Compound; System; Functional; Remark; Ionisation potential shift relative to the clean slab (measured from the bulk valence band maximum, averaged over the two faces) [eV]
freestanding (011)-oriented Hf0.5Zr0.5O2 thin film 8 cation layers thick, cut from the ferroelectric orthorhombic Pca2_1 phase; polar axis c, Hf and Zr in alternate planes, with 3 H2O taken up on each face and 1 × (H⁺ taken off on the positive face and H⁺ added on the negative face) per 37 Å² cell; one-shot HSE06 on r2SCAN+rVV10 orbitals and geometries; "not checked against measurements; the bare film is only metastable; some molecules are loosely bound and turn easily; sensitive to the arrangement of H"; 0.12